DFT results

formula; space group; method; Hill shear modulus [GPa]; VRH Young's modulus [GPa]; elastic tensor component C11 [GPa]; elastic tensor component C12 [GPa]; elastic tensor component C13 [GPa]; elastic tensor component C33 [GPa]
NbRuCu; I4mm; PET-MAD-S 1.6 (machine-learned potential); 68.80; 184.1; 243.8; 196.7; 137.2; 275.5